Computed values

Calculations on C2H4N6O2 (space group C2/c) with r2SCAN+rVV10 yield an electrons per atom (filled shells, N 2p) of 3.2 and a band centre from the valence band top (filled shells, N 2p) of -5.65 eV.
With r2SCAN+rVV10, we obtain for C20H22Mo2N2O8 (space group P-1) an electrons per atom (filled shells, C 2p) of 2.5, a band centre from the valence band top (filled shells, C 2p) of -6.54 eV, an electrons per atom (filled shells, O 2p) of 4.7 and a band centre from the valence band top (filled shells, O 2p) of -5.65 eV.
With r2SCAN meta-GGA, we obtain for LaYNi3 (space group Cmcm, no. 63) an electrons per atom (filled shells, Ni 3d) of 8.9 and a band centre from the Fermi level (filled shells, Ni 3d) of -1.98 eV.
Calculations on Li2VTeO6 (space group Pnn2) with r2SCAN meta-GGA yield an electrons per atom (filled shells, V 3d) of 2.9, a band centre from the valence band top (filled shells, V 3d) of -3.61 eV, an electrons per atom (filled shells, Te 5s) of 0.7, a band centre from the valence band top (filled shells, Te 5s) of -10.80 eV, an electrons per atom (filled shells, Te 5p) of 1.2 and a band centre from the valence band top (filled shells, Te 5p) of -6.93 eV.
With r2SCAN+U, we obtain for nickelaustinite (CaNi(AsO4)(OH)) an electrons per atom (filled shells, As 4p) of 1.2, a band centre from the valence band top (filled shells, As 4p) of -5.67 eV, an electrons per atom (filled shells, O 2p) of 5.1 and a band centre from the valence band top (filled shells, O 2p) of -3.48 eV.
Calculations on CaLaRh4Sn2 (space group P-6m2, no. 187) with r2SCAN meta-GGA yield an electrons per atom (filled shells, La 5d) of 2.0, a band centre from the Fermi level (filled shells, La 5d) of -2.54 eV, an electrons per atom (filled shells, La 4f) of 0.2, a band centre from the Fermi level (filled shells, La 4f) of -1.72 eV, an electrons per atom (filled shells, Rh 4d) of 8.6 and a band centre from the Fermi level (filled shells, Rh 4d) of -2.07 eV.
Calculations on Ce2Ni7-type La2Co7 with r2SCAN meta-GGA yield an electrons per atom (filled shells, La 5d) of 2.6, a band centre from the Fermi level (filled shells, La 5d) of -2.69 eV, an electrons per atom (filled shells, La 4f) of 0.2, a band centre from the Fermi level (filled shells, La 4f) of -1.80 eV, an electrons per atom (filled shells, Co 3d) of 7.8 and a band centre from the Fermi level (filled shells, Co 3d) of -2.50 eV.
Calculations on CaIn3Bi4 (space group C2/m, no. 12) with r2SCAN+rVV10 yield an electrons per atom (filled shells, In 5s) of 1.6, a band centre from the Fermi level (filled shells, In 5s) of -4.43 eV, an electrons per atom (filled shells, In 5p) of 1.6, an electrons per atom (filled shells, Bi 6s) of 1.8, a band centre from the Fermi level (filled shells, Bi 6s) of -10.78 eV and an electrons per atom (filled shells, Bi 6p) of 3.3.
With r2SCAN+U, we obtain for eskolaite (chromia) an electrons per atom (filled shells, Cr 3d) of 4.1, a band centre from the valence band top (filled shells, Cr 3d) of -2.16 eV, an electrons per atom (filled shells, O 2p) of 5.0 and a band centre from the valence band top (filled shells, O 2p) of -3.64 eV.
With r2SCAN+rVV10, we obtain for Y4GaTe2S (space group P2/m, no. 10) an electrons per atom (filled shells, Te 5s) of 1.6, a band centre from the Fermi level (filled shells, Te 5s) of -12.40 eV, an electrons per atom (filled shells, Te 5p) of 4.5, a band centre from the Fermi level (filled shells, Te 5p) of -4.01 eV, an electrons per atom (filled shells, S 3p) of 4.7 and a band centre from the Fermi level (filled shells, S 3p) of -5.13 eV.
With r2SCAN+rVV10, we obtain for Fr2ZnSe2 (space group Ibam, no. 72) an electrons per atom (filled shells, Zn 3d) of 10, a band centre from the valence band top (filled shells, Zn 3d) of -5.89 eV, an electrons per atom (filled shells, Se 4p) of 5.3 and a band centre from the valence band top (filled shells, Se 4p) of -1.18 eV.
Calculations on LuCmV2O8 (space group I-4m2) with r2SCAN meta-GGA yield an electrons per atom (filled shells, Lu 5d) of 1.1, a band centre from the valence band top (filled shells, Lu 5d) of -3.54 eV, an electrons per atom (filled shells, Lu 4f) of 14, a band centre from the valence band top (filled shells, Lu 4f) of -2.68 eV, an electrons per atom (filled shells, Cm 6d) of 1.1 and a band centre from the valence band top (filled shells, Cm 6d) of -3.53 eV.
With r2SCAN+rVV10, we obtain for ordered RaI1.5Br0.5 (space group C2/m, no. 12) an electrons per atom (filled shells, I 5p) of 5.8, a band centre from the valence band top (filled shells, I 5p) of -1.00 eV, an electrons per atom (filled shells, Br 4p) of 5.8 and a band centre from the valence band top (filled shells, Br 4p) of -1.58 eV.
With r2SCAN meta-GGA, we obtain for Ag (space group Im-3m) an electrons per atom (filled shells, Ag 4d) of 9.9 and a band centre from the Fermi level (filled shells, Ag 4d) of -4.76 eV.
With r2SCAN meta-GGA, we obtain for Bi2Mo2O7(TeO3)2 (space group P-1, no. 2) an electrons per atom (filled shells, Bi 6s) of 1.8, a band centre from the valence band top (filled shells, Bi 6s) of -7.81 eV, an electrons per atom (filled shells, Bi 6p) of 1.2, a band centre from the valence band top (filled shells, Bi 6p) of -3.85 eV, an electrons per atom (filled shells, Mo 4d) of 3.4 and a band centre from the valence band top (filled shells, Mo 4d) of -4.28 eV.
With r2SCAN meta-GGA, we obtain for CaMg2In4 (space group I4/mmm, no. 139) an electrons per atom (filled shells, In 5s) of 1.3, a band centre from the Fermi level (filled shells, In 5s) of -5.51 eV, an electrons per atom (filled shells, In 5p) of 2.6 and a band centre from the Fermi level (filled shells, In 5p) of -2.84 eV.
Calculations on C10H10N4O (space group Cc) with r2SCAN+rVV10 yield an electrons per atom (filled shells, N 2p) of 3.3 and a band centre from the valence band top (filled shells, N 2p) of -5.18 eV.
Calculations on ZnAl3 (space group Cmmm, no. 65) with r2SCAN meta-GGA yield an electrons per atom (filled shells, Zn 3d) of 9.9, a band centre from the Fermi level (filled shells, Zn 3d) of -7.92 eV, an electrons per atom (filled shells, Al 3p) of 2.3 and a band centre from the Fermi level (filled shells, Al 3p) of -4.54 eV.
Calculations on YRhZn11 (space group C2/m) with r2SCAN meta-GGA yield an electrons per atom (filled shells, Y 4d) of 2.9, a band centre from the Fermi level (filled shells, Y 4d) of -2.21 eV, an electrons per atom (filled shells, Rh 4d) of 8.8, a band centre from the Fermi level (filled shells, Rh 4d) of -2.58 eV, an electrons per atom (filled shells, Zn 3d) of 10 and a band centre from the Fermi level (filled shells, Zn 3d) of -7.64 eV.
Calculations on Co3S4 (tricobalt tetrasulfide) (space group C2/m, no. 12) with r2SCAN meta-GGA yield an electrons per atom (filled shells, Co 3d) of 7.8, a band centre from the Fermi level (filled shells, Co 3d) of -2.01 eV, an electrons per atom (filled shells, S 3p) of 4.4 and a band centre from the Fermi level (filled shells, S 3p) of -4.81 eV.
Calculations on Ge2(BF4)F3 (space group Pnma, no. 62) with r2SCAN+rVV10 yield an electrons per atom (filled shells, F 2p) of 5.5 and a band centre from the valence band top (filled shells, F 2p) of -3.83 eV.
Calculations on NaCu4F8 (space group C2/m, no. 12) with r2SCAN+U yield an electrons per atom (filled shells, Cu 3d) of 9.4, a band centre from the Fermi level (filled shells, Cu 3d) of -4.31 eV, an electrons per atom (filled shells, F 2p) of 5.7 and a band centre from the Fermi level (filled shells, F 2p) of -5.86 eV.
Calculations on GdSn2 (space group Cmcm, no. 63) with r2SCAN meta-GGA yield an electrons per atom (filled shells, Gd 5d) of 2.3, a band centre from the Fermi level (filled shells, Gd 5d) of -2.05 eV, an electrons per atom (filled shells, Gd 4f) of 7.0, a band centre from the Fermi level (filled shells, Gd 4f) of -5.38 eV, an electrons per atom (filled shells, Sn 5s) of 1.4 and a band centre from the Fermi level (filled shells, Sn 5s) of -7.06 eV.
Calculations on LaPtBN (space group P4/nmm, no. 129) with r2SCAN meta-GGA yield an electrons per atom (filled shells, B 2p) of 2.1, a band centre from the Fermi level (filled shells, B 2p) of -5.32 eV, an electrons per atom (filled shells, N 2p) of 3.9 and a band centre from the Fermi level (filled shells, N 2p) of -4.34 eV.
With r2SCAN meta-GGA, we obtain for CdSnP14 (space group Pnma, no. 62) an electrons per atom (filled shells, P 3p) of 3.4 and a band centre from the valence band top (filled shells, P 3p) of -3.86 eV.
With r2SCAN meta-GGA, we obtain for Sc3Hf4N8 (space group C2/m) an electrons per atom (filled shells, Sc 3d) of 1.4, a band centre from the Fermi level (filled shells, Sc 3d) of -3.65 eV, an electrons per atom (filled shells, Hf 5d) of 2.1, a band centre from the Fermi level (filled shells, Hf 5d) of -4.24 eV, an electrons per atom (filled shells, N 2p) of 4.2 and a band centre from the Fermi level (filled shells, N 2p) of -3.83 eV.
With r2SCAN+rVV10, we obtain for SrSbS2F (space group P-1, no. 2) an electrons per atom (filled shells, Sb 5s) of 1.8, a band centre from the valence band top (filled shells, Sb 5s) of -8.03 eV, an electrons per atom (filled shells, Sb 5p) of 2.3, a band centre from the valence band top (filled shells, Sb 5p) of -3.07 eV, an electrons per atom (filled shells, S 3p) of 4.8 and a band centre from the valence band top (filled shells, S 3p) of -1.77 eV.
Calculations on BaIr2P2 (space group I4/mmm) with r2SCAN meta-GGA yield an electrons per atom (filled shells, Ba 5p) of 6.0, a band centre from the Fermi level (filled shells, Ba 5p) of -14.24 eV, an electrons per atom (filled shells, Ir 5d) of 7.8, a band centre from the Fermi level (filled shells, Ir 5d) of -4.16 eV, an electrons per atom (filled shells, P 3p) of 3.8 and a band centre from the Fermi level (filled shells, P 3p) of -5.14 eV.
With r2SCAN+U, we obtain for TlIn2NpBr6 (space group R3) an electrons per atom (filled shells, Tl 6s) of 2.0, a band centre from the valence band top (filled shells, Tl 6s) of -4.29 eV, an electrons per atom (filled shells, Tl 6p) of 0.7, an electrons per atom (filled shells, In 5s) of 1.9, a band centre from the valence band top (filled shells, In 5s) of -2.52 eV and an electrons per atom (filled shells, In 5p) of 0.8.
Calculations on La3Ag4Zn4 (space group Immm) with r2SCAN meta-GGA yield an electrons per atom (filled shells, La 5d) of 2.5, a band centre from the Fermi level (filled shells, La 5d) of -1.93 eV, an electrons per atom (filled shells, La 4f) of 0.2, a band centre from the Fermi level (filled shells, La 4f) of -1.42 eV, an electrons per atom (filled shells, Ag 4d) of 9.8 and a band centre from the Fermi level (filled shells, Ag 4d) of -5.14 eV.
Calculations on Sc4AuAsSe2 (space group P2/m) with r2SCAN meta-GGA yield an electrons per atom (filled shells, Sc 3d) of 1.9, a band centre from the Fermi level (filled shells, Sc 3d) of -2.70 eV, an electrons per atom (filled shells, Au 5d) of 9.6, a band centre from the Fermi level (filled shells, Au 5d) of -5.38 eV, an electrons per atom (filled shells, As 4s) of 1.6 and a band centre from the Fermi level (filled shells, As 4s) of -11.39 eV.
Calculations on K3Mg2MnF9 (space group P-3m1, no. 164) with r2SCAN+U yield an electrons per atom (filled shells, K 3p) of 6.0, a band centre from the valence band top (filled shells, K 3p) of -12.27 eV, an electrons per atom (filled shells, Mn 3d) of 5.1, a band centre from the valence band top (filled shells, Mn 3d) of -1.66 eV, an electrons per atom (filled shells, F 2p) of 5.8 and a band centre from the valence band top (filled shells, F 2p) of -4.08 eV.